1. Mg2SrAs2 in P-3m1, no. 164: DD-r²SCANH with spin-orbit coupling calculated band-gap energy 2.24 eV
2. ScAsTe in Pnma, no. 62: HSE06 hybrid DFT calculated smallest direct band-gap energy E_g,dir 0.61 eV, calculated fundamental gap including spin–orbit effects 0.46 eV, ρ_calc 6.18 g/cc, E_hull (compound itself excluded from the hull) 37 meV/atom
3. In2Li2SiS6 in Cc, no. 9: r²SCAN+rVV10 heat of formation -1.04 eV/atom
4. InAuY in P-62m, no. 189: the Boltzmann equation for a metal (on r²SCAN's electron-phonon coupling, with PBEsol's spin-orbit correction) electron MFP at 300 K (r²SCAN, incl. SOC correction if any) 6.9 nm, phonon-limited electrical resistivity at 300 K (r2SCAN, including any spin-orbit correction) 41.14 micro-ohm cm, ρ(300 K) for 8 nm × 8 nm wire (r2SCAN, SOC-corrected where applicable) 21.2 micro-ohm cm, electron mean free time in the Drude model at 300 K 11.1 fs, resistivity anisotropy ρ_max/ρ_min (r2SCAN, with any spin-orbit correction) 7.69, phonon-limited resistivity at 300 K along the most conductive direction (r2SCAN, with any spin-orbit correction) 17.28 micro-ohm cm
5. Pd13Te2 in P-1, no. 2, (221) surface plane: r2SCAN meta-GGA vacuum work function 4.98 eV
6. Cd2SeS in I-42d: r²SCAN+rVV10 calculated smallest direct band-gap energy E_g,dir 1.24 eV
7. Ba2GeSe in Cmcm, temperature: 300: Boltzmann equation in PET-MAD, on a structure that the potential relaxed and DFT didn't (remark: without scattering by electrons; metallic, and in good metals electrons carry most of the heat; the lattice part leaves out scattering by electrons, so may be too high) orientationally averaged κ_ph at T = 300 K from the BTE with MLIP force constants 2.83 W/(m K), κ_L along the highest-κ_L direction (BTE, MLIP, 300 K) 3.58 W/(m K), LTC in the most thermally resistive direction at 300 K from the phonon Boltzmann equation with MLIP force constants 1.63 W/(m K), ratio of largest to smallest principal lattice thermal conductivity at 300 K from the phonon Boltzmann equation with a machine-learnt potential 2.20, directionally averaged lattice thermal conductivity κ_L of the isotopically pure crystal at 300 K from the phonon BTE with an ML potential 2.87 W/(m K), lattice contribution to the a-axis thermal conductivity at 300 K (MLFF + BTE) 3.58 W/(m K)
8. AgGeSiP3 in Cc, no. 9: r²SCAN+rVV10 net magnetic moment μ 0.00 μB/atom
9. Pb3Sr9N2 in P-3m1, no. 164, (10-10) surface plane: r2SCAN meta-GGA γ_surf 0.59 J m-2
10. FeMnMg in Amm2, no. 38: r2SCAN meta-GGA ρ_calc 4.86 g/cc, E_hull (compound itself excluded from the hull) 135 meV/atom, cohesive energy 3.07 eV/atom, D(E_F) 0.48 per eV per atom
11. AuSn5Se4 in I4/mmm: r²SCAN+rVV10 shear modulus G 25 GPa, E-modulus 66 GPa
12. GaGeO3 in P-31m, no. 162: Boltzmann equation in r²SCAN wave-like tunneling fraction of the lattice thermal conductivity at 300 K from the Boltzmann transport equation with r2SCAN 1.59 %, κ_L anisotropy (max/min) at 300 K from the r²SCAN phonon BTE 1.49, r2SCAN phonon thermal conductivity κ_ph in the direction of poorest heat conduction at 300 K 20.2 W/(m K), mean relative phonon linewidth at 300 K (BTE, r2SCAN) 1.28 %, BTE-calculated mean phonon thermal conductivity κ_ph at 300 K using the r²SCAN functional 26.80 W/(m K)
13. Ga2Ti3N in P4132, no. 213: isotropic Eliashberg theory in r²SCAN superconducting critical temperature T_c (isotropic Migdal–Eliashberg, r2SCAN) 0.5 K
14. SmRbS2 in R-3m, no. 166: HSE06 hybrid DFT (remark: 4f levels left out) calculated smallest direct band-gap energy E_g,dir 3.75 eV, calculated fundamental gap including spin–orbit effects 3.11 eV
15. Zr2Sb in I4/mmm, no. 139: isotropic Eliashberg theory in r²SCAN isotropic Eliashberg T_c 0.2 K
16. C6O3N6 in P212121, no. 19, (120) surface plane: r²SCAN+rVV10 valence band maximum below the vacuum level 7.94 eV
17. PdNiSi2 in P21/m, no. 11, (11-1) surface plane, spin-unpolarized: r2SCAN meta-GGA γ_surf 1.50 J m-2
18. MgAg2SiSe4 in I-4, no. 82, temperature: 600, bands: hse06, carriers: electrons, doping: 19: strained cells' levels (r²SCAN, without spin-orbit coupling) deformation potential Ξ of the conduction band 4.4 eV
19. L12 Co3Ti: r2SCAN meta-GGA highest magnetic moment on any atom 1.33 μB, spontaneous magnetization 0.72 T, abs((N_↑ − N_↓)/(N_↑ + N_↓)) at E_F 93 %
20. CeAuIn in P-62m: r2SCAN meta-GGA heat of formation -0.80 eV/atom
21. Ta5TiC6 in C2/m, no. 12, (131) surface plane: r2SCAN meta-GGA vacuum work function 3.53 eV
22. Cu2Al3 in P-3m1: r2SCAN meta-GGA net magnetic moment μ 0.00 μB/atom
23. chalcopyrite copper gallium telluride: an independent-particle absorption spectrum (r²SCAN+rVV10, shifted to HSE06's gap) calculated blueshift of the optical absorption onset from the electronic band gap 0.06 eV, Δn(589 nm) 0.023, refractive index at a wavelength of 589 nm 4.07 [expt.: refractive index = 2.83 (at 2480 nm)]
24. Al3PtMg3Ge2 in P-62m, no. 189, wavelength: 532, thickness: 10: DFT (PBEsol) b* -4, C* value in CIELAB colour space 7, solar absorptance of a flat surface 40 %, visible light transmittance of a film 10 nm thick 13 %, hyperbolic bandwidth 0.00 eV, difference in reflectivity between polarization directions at a wavelength of 532 nm 15 points
25. La2SnO5 in Pnma, temperature: 300: Boltzmann equation in r²SCAN mean relative phonon linewidth at 300 K (BTE, r2SCAN) 9.04 %
26. ordered Hf0.25Zr0.75O2 in P1, no. 1, (11-1) surface plane: r²SCAN+rVV10 (remark: may be polar) γ_surf 1.80 J m-2
27. pyrochlore Mn2Ho2O7: PBEsol+DMFT at 600 K with no U on the anions (remark: 4f levels left out) photon energy at α = 5 × 10⁴ cm⁻¹ for an insulator in DMFT 2.1 eV, optical absorption coefficient α at λ = 633 nm (DMFT) 3.1 per μm, DMFT reflectance at 633 nm 26 %, paramagnetic-phase gap from DMFT optics 1.6 eV, DMFT-calculated solar absorptivity of the insulator at a film thickness of 200 nm 38 %
28. HgAgSI in P212121, no. 19: DEVSIM, from AMSET on HSE06's bands on-state drain current per unit width of the n-channel device 448 μA/μm
29. Si2Te in Cmcm, no. 63: r²SCAN+rVV10 (remark: without scattering by electrons) lattice thermal conductivity κ_a at 300 K from r2SCAN BTE calculations 25.11 W/(m K), BTE-calculated b-direction phonon thermal conductivity κ_ph at 300 K in r2SCAN 1.29 W/(m K), c-axis κ_lat at 300 K from first-principles Boltzmann transport (r²SCAN) 17.29 W/(m K), average lattice thermal conductivity κ_L at 300 K without isotope scattering (Boltzmann transport equation, r2SCAN) 15.79 W/(m K), maximum directional lattice thermal conductivity at 300 K from the Boltzmann transport equation with r2SCAN 25.11 W/(m K)
30. Rb2PO3 in C2/m: r²SCAN+rVV10 shear modulus G 15 GPa, E-modulus 40 GPa
31. Rb5Sb2As2 in C2/m, (100) surface: r2SCAN meta-GGA γ_surf 0.18 J m-2
32. wurtz-stannite HgCu2SiS4: phonons at Γ and the response to a field (r²SCAN) static dielectric constant ε_s (AMSET input) 12.5, effective polar-mode energy E_po 20 meV